Crystal; Space group; Case; Theory; Smallest nearest-neighbour separation between sulfur atoms [angstrom]; Minimum S–Co nearest-neighbor distance [angstrom]; Minimum S–Si nearest-neighbor distance [angstrom]; Smallest nearest-neighbour separation between cobalt atoms [angstrom]; Minimum Co–Si nearest-neighbor distance [angstrom]; Smallest nearest-neighbour separation between silicon atoms [angstrom]
CoSi₂ (cobalt disilicide); Fm-3m; sulfur atoms randomly occupying silicon lattice sites, Si-site fraction 4%, overall site fraction 2.9/100; PBEsol; 2.84; 2.18; 2.64; 3.44; 2.24; 2.53